DFT results

* prereaction complex for the ligand exchange Mo(CH₃)₃Cl₂(g) + Al(CH₃)₃(g) → Mo(CH₃)₄Cl(g) + Al(CH₃)₂Cl(g), doublet spin state: r2SCAN-D4//ωB97X-D3(BJ) (remark: not checked against measurements) H(298 K) − ΣH(free reactants, 298 K) -43.4 kJ mol⁻¹
* the product complex of the gas-phase protolysis Pt(CH2CHCH2)2 + CH3SH → Pt(CH2CHCH2)(CH3S) + CH3CHCH2, singlet: PW6B95-D3(BJ)//ωB97X-D3(BJ) (remark: not checked against measurements) H(298 K) − ΣH(free reactants, 298 K) -90.1 kJ mol⁻¹
* pre-reaction complex of the gas-phase oxidative addition RuH₂(PF₃)₃ + HI → RuH₃I(PF₃)₃, S = 0: PW6B95-D3(BJ)//ωB97X-D3(BJ) (remark: not checked against measurements) H(298 K) − ΣH(free reactants, 298 K) -83.4 kJ mol⁻¹
* the product complex of the gas-phase protolysis ZrHF3 + H2 → ZrH2F2 + HF, singlet: PW6B95-D3(BJ)//ωB97X-D3(BJ) (remark: not checked against measurements) H(298 K) − ΣH(free reactants, 298 K) 188.5 kJ mol⁻¹